With DFT-PBEsol, we obtain for VCoSr2O6 [P4/mmm, no. 123] a density of 5.784 g/cm³, a mean distance to the nearest neighbour of 2.026 Å, a lattice constant a of 3.808 Å, a lattice constant c of 7.544 Å and a mean distance from the Co site to its 6 nearest neighbours of 1.915 Å.

Calculations on AlGa2ScN4 [Pm, no. 6] with DFT-PBE yield a density of 4.559 g/cm³, a mean distance to the nearest neighbour of 1.947 Å, a lattice constant a of 5.683 Å, a lattice constant b of 3.269 Å, a lattice constant c of 10.48 Å and a β of the conventional cell of 90.18 °.

With DFT-PBE, we obtain for Pb2SiGe3 [P3m1] a density of 6.440 g/cm³, a mean distance to the nearest neighbour of 2.614 Å, a lattice constant a of 4.017 Å, a lattice constant c of 24.37 Å and a mean distance from the Pb site to its 4 nearest neighbours of 3.097 Å.

With DFT-r2SCAN, we obtain for Al2CaC2 [P2/m, no. 10] a density of 2.678 g/cm³, a lattice constant a of 4.241 Å, a lattice constant b of 3.177 Å and a β of the conventional cell of 108.0 °.

Calculations on Hf2PbSrO6 [Pmm2, no. 25] with DFT-PBEsol yield a density of 8.806 g/cm³, a mean distance to the nearest neighbour of 2.152 Å, a lattice constant a of 4.110 Å, a lattice constant b of 8.243 Å, a lattice constant c of 4.163 Å and a mean distance from the Sr site to its 12 nearest neighbours of 2.899 Å.

Calculations on PbSrNb2O6 [P4/mmm] with DFT-r2SCAN yield a density of 7.216 g/cm³, a mean distance to the nearest neighbour of 2.185 Å, a lattice constant a of 4.043 Å, a lattice constant c of 8.118 Å and a mean distance from the Pb site to its 12 nearest neighbours of 2.886 Å.

With DFT-PBEsol, we obtain for InNiAuMn [P4/nmm, no. 129] a density of 11.41 g/cm³ and a mean distance to the nearest neighbour of 2.667 Å.

With DFT-PBE, we obtain for PbLi2NSb [P4/mmm, no. 123] a density of 6.479 g/cm³, a mean distance to the nearest neighbour of 2.411 Å, a lattice constant a of 4.384 Å, a lattice constant c of 4.759 Å and a mean distance from the Sb site to its 12 nearest neighbours of 3.190 Å.

Calculations on In2SeS [P-6m2] with PBE+D3(BJ) (remark: doubtful) yield a density of 5.143 g/cm³ and a lattice constant c of 16.29 Å.

Calculations on 3C-SiC with DFT-r2SCAN yield a density of 3.224 g/cm³, a mean distance to the nearest neighbour of 1.886 Å, a lattice constant a of 4.355 Å and a mean distance from the C site to its 4 nearest neighbours of 1.886 Å. Experiment gives it a density of 3.16 g/cm³ (β) and a = 4.348 Å (β (sphalerite), 298 K).

With DFT-PBEsol, we obtain for CdPbS2 [Cm, no. 8] a density of 7.058 g/cm³, a mean distance to the nearest neighbour of 2.760 Å, a lattice constant a of 20.75 Å, a lattice constant b of 4.001 Å, a lattice constant c of 6.917 Å and a β of the conventional cell of 109.4 °.

Calculations on Mo2O5 [Cmmm, no. 65] with rev-vdW-DF2 yield a density of 4.910 g/cm³, a mean distance to the nearest neighbour of 1.900 Å, a lattice constant a of 3.708 Å, a lattice constant b of 13.06 Å, a lattice constant c of 3.797 Å and a mean distance from the Mo site to its 5 nearest neighbours of 1.915 Å.

Calculations on cubic AlLaO3 (+3% uniaxial strain along [110]) with DFT-PBE yield a density of 6.307 g/cm³, a mean distance to the nearest neighbour of 2.065 Å, a shortest distance from La to its first shell of neighbours of 2.689 Å, a longest distance from La to its first shell of neighbours of 2.775 Å and a mean transverse strain of -0.604 %. Experimentally, unstrained AlLaO3 (pseudocubic perovskite, R-3c) has a density of 6.51 g/cm³ (single crystal, 298 K).

With PBE+D3(BJ), we obtain for SnW3S4Se4 [Pmm2, no. 25] a density of 7.684 g/cm³, a mean distance to the nearest neighbour of 2.476 Å, a lattice constant a of 3.252 Å, a lattice constant b of 12.41 Å, a lattice constant c of 5.967 Å and a mean distance from the W site to its 6 nearest neighbours of 2.484 Å.

With DFT-PBE, we obtain for Ga2InLuO6 [Cm, no. 8] a density of 6.999 g/cm³, a mean distance to the nearest neighbour of 1.963 Å, a lattice constant a of 12.34 Å, a lattice constant b of 3.337 Å, a lattice constant c of 6.102 Å and a β of the conventional cell of 97.20 °.

With DFT-PBEsol, we obtain for Ga3PAs2 [Cc, no. 9] a density of 4.961 g/cm³, a mean distance to the nearest neighbour of 2.388 Å, a lattice constant a of 6.838 Å, a lattice constant b of 11.85 Å, a lattice constant c of 6.836 Å and a β of the conventional cell of 109.4 °.